r2SCAN meta-GGA predicts that antifluorite Rb2S [Fm-3m] has a calculated band gap of 2.36 eV. r2SCAN meta-GGA predicts that As2 Ca1 Cu2 Na1 [P-3m1] has a calculated band gap of 0.00 eV. r2SCAN meta-GGA gives O3 Pb1 S1 [P21/m] a calculated band gap of 3.75 eV. HSE06 hybrid DFT predicts that Cs2 F2 I2 Pb1 [I4/mmm] has a calculated band gap of 3.82 eV. r2SCAN+rVV10 gives Ba1 Cs1 Sb1 [P63/mmc] a calculated band gap of 0.83 eV. r2SCAN meta-GGA gives K2 O8 Rb1 Sc1 V2 [P-3m1] a calculated band gap of 3.53 eV. DD-RSH-CAM with spin-orbit coupling gives Ag1 Ga1 Se1 Te1 [Cc] a calculated band gap of 1.51 eV. HSE06 hybrid DFT predicts that BiBr [C2/m] has a calculated band gap of 0.87 eV.